crystal	symmetry	theory	remark	result
AgFePdF6	P312	r2SCAN+U	the magnetic order is undecided	highest magnetic moment on any atom 4.07 μB; net magnetization 0.00 T; lowest energy among non-FM spin configurations, referenced to FM -8 meV per magnetic atom
SrPt2Ge	Cmcm	PBE	-	enthalpy of formation -0.7 eV/atom
ScMoB4	R-3m	r2SCAN	-	net spin moment 0.0 μB per atom
cesium tetrafluoroaurate(III)	Pm-3m	r2SCAN	-	volume per atom 31 Å^3/atom
EuAcO3	Pnma	r2SCAN	-	volume per atom 17 Å^3/atom
YCu3S3	R-3	HSE06	-	enthalpy of formation -1.1 eV/atom
LiAg2VS4	P-42m	r2SCAN	-	enthalpy of formation -0.7 eV/atom
NbPdSi	Pnma	r2SCAN	-	bulk modulus B 209 GPa
KMnCuAs2	I-4m2	r2SCAN	-	enthalpy of formation -0.5 eV/atom
Rb2CuCrF6	Fm-3m	r2SCAN+U	-	highest magnetic moment on any atom 2.50 μB; net magnetization 0.00 T; lowest energy among non-FM spin configurations, referenced to FM -1.2 meV per magnetic atom
dicalcium iron hexahydride	Fm-3m	PBE	-	enthalpy of formation -0.5 eV/atom
RbZnAs	P63/mmc	PBE	-	enthalpy of formation -0.5 eV/atom